Simulation summary

Ca4Al2N, (110) thin film, about 8 Å thick (on the ordered crystal's own axes), with Sr for the outermost Ca | GGA-PBEsol | mean distance to the closest neighbouring atom 2.427 Å | height difference Δz between the highest and lowest atoms 7.914 Å | nearest-neighbour separation between a substitutional atom and the host film 2.308 Å
Mg2ZrPt9 (P4/mmm), Zn substituting for Pt (site 1 of 4), 1 in 18 | TM | DOS near EF (about ±0.4 eV) 0.598 states/eV per atom
ZrTa2Pt2Se10 (P3m1) | SOGGA11 | DOS near EF (about ±0.4 eV) 0.304 states/eV per atom
AgAl7 (P4/mmm), neutral Al vacancy (site 1 of 4), 32-atom cell | HSE06 | DOS near EF (about ±0.4 eV) 0.330 states/eV per atom
chalcopyrite lithium aluminum telluride | r²SCAN | formation energy from the elements -0.86 eV atom⁻¹
Nb4MoW3B4 (Cm) | PET-MAD-S 1.6 (machine-learned potential) | GH 157.4 GPa | Hill Young's modulus EH 385.4 GPa | Γ-point frequency of the computational cell's topmost phonon branch 599.8 1/cm | E_mix (ref. NbMoB and NbWB, both Cmcm) -0.965 meV per atom | Poisson's ratio (Hill) 0.224 | longitudinal acoustic velocity (polycrystalline average) 6.232 km s⁻¹
Au2Ni3Sn2 (R-3m) | GGA-PBEsol | atomic volume 15.4 Å3/atom
YSc2Al2N5 (C2/m) | SevenNet-0 (machine-learned potential) | compression modulus 207 GPa
pyrite-type palladium pernitride (Pa-3), Lu_Pd, 1 in 8 | WC (remark: doubtful: it includes the strain energy of another functional's geometry) | ΔE_sub -3.42 eV
Ru2Co2CuAl5 (P4/mmm), neutral Ru_Al (next to 6 Al, 4 Cu and 4 Ru), 40-atom cell | r²SCAN | average displacement of first-nearest-neighbor atoms away from the defect site 0.024 Å | maximum displacement of a host atom from its unrelaxed position 0.131 Å
lithium yttrium tungstate (LiYW2O8) (P2/c), neutral W_Y, 48-atom cell | HSE06 (remark: doubtful: differences from other cells or methods may come from unequal k-meshes, smearings or other settings) | largest local spin magnetic moment μ_spin 1.458 Bohr magnetons
Ag2TeS2Se (Cmc2_1) | HISS | computed direct band gap 2.713 eV